Formula; Space group; System; experiment; Functional; Remark; Surface energy [J/m2]
KSnAs; P63mc; (10-10) surface, 7.1 Å film; -; rev-vdW-DF2; -; 0.62
ordered ZrSi1.5Ge0.5; #5; (100) surface, 4.5 Å thin film; -; LDA; doubtful: it includes the strain energy of another functional's geometry; 1.65
dhcp Al; #194; (0001) surface, 11.7 Å thin film; Al (Fm-3m): mean surface energy = 0.98 J/m² (crystal-vapor); EAM (force field); -; 0.91
β-cristobalite SiO2; I-42d; (110) surface, 10.7 Å film; SiO2 (amorphous): mean surface energy = 0.26 J/m² (siloxane (Si-O-Si) surface); PBE+D4; -; 2.08
ordered Ge0.5Si0.5O2; #113; (001) surface, 16.7 Å thin film; -; PET-OMAD-S (machine-learned potential); -; 2.52
CoPdGe; #129; (100) surface, 3.6 Å thin film; -; PBEsol; -; 1.73
NiAs-type SnCu; -; (10-10) surface, 10.7 Å thin film; -; r2SCAN; doubtful: it includes the strain energy of another functional's geometry; 0.87
WC-type NbN; -; (11-20) surface, 8.9 Å thin film; -; PBE; -; 2.86